At the r2SCAN+rVV10 level, FrNaTe (P4/nmm) shows an E_hull of 0.0 meV/atom, a mass per unit volume of 5.09 g/cm^3 and a ΔHf (incl. SOC) of -1.199 eV atom⁻¹.